Computed values

Formula	Space group	Method	Result
La2Cu2Sn	Cmmm	r2SCAN	C$_{11}$ 106 GPa; C$_{12}$ 48.0 GPa; C$_{13}$ 57.4 GPa; C$_{22}$ 95.4 GPa; C$_{23}$ 47.2 GPa; C$_{33}$ 76.6 GPa
Zr$_{5}$P$_{2}$Te$_{4}$	No. 166	r2SCAN+rVV10	C$_{11}$ 138 GPa; C$_{12}$ 40.2 GPa; C$_{13}$ 33.6 GPa; C$_{33}$ 82.6 GPa; C$_{44}$ 29.5 GPa; C$_{14}$ 7.6 GPa
Cu$_{3}$(PO$_{4}$)$_{2}$·H$_{2}$O	No. 15	r2SCAN	C$_{11}$ 166 GPa; C$_{12}$ 78.0 GPa; C$_{13}$ 54.4 GPa; C$_{22}$ 285 GPa; C$_{23}$ 76.9 GPa; C$_{33}$ 137 GPa
NiIr$_{2}$F$_{9}$	No. 150	r2SCAN+U	C$_{11}$ 63.3 GPa; C$_{12}$ 6.6 GPa; C$_{13}$ 43.7 GPa; C$_{33}$ 127 GPa; C$_{44}$ 48.3 GPa; C$_{14}$ -23.5 GPa